At the HSE level, the potassium gold cadmium sulfide KAuCdS₂ [P2/c] (remark: doubtful: two programs disagree under PBEsol) shows a minimum first-shell distance around S of 2.309 angstrom.
At the HSE06+D3 level, B₂S₂O₉ [C2] shows a minimum first-shell distance around S of 1.391 angstrom and a maximum distance from S to its first-shell neighbors of 1.502 angstrom.
According to HSE06+D3, C3H2F6O4S2 [P21] has a minimum first-shell distance around S of 1.413 angstrom and a maximum distance from S to its first-shell neighbors of 1.419 angstrom.
According to r2SCAN+rVV10, Sn₃NbS₂Se₆ [P2/m] has a minimum first-shell distance around S of 2.574 angstrom and a maximum distance from S to its first-shell neighbors of 2.618 angstrom.